Calculated properties

GaAl3PNAs2 (space group Cm) by DFT-r2SCAN → average distance from N to its 4 nearest neighbors 2.028 Å, average distance from P to its 4 nearest neighbors 2.364 Å
tristrontium dinitride (space group C2/m) by DFT-HSE06 → average distance from N to its 4 nearest neighbors 2.599 Å
In₃AlN₂Sb₂ (space group Pm) by DFT-r2SCAN → average distance from N to its 4 nearest neighbors 2.091 Å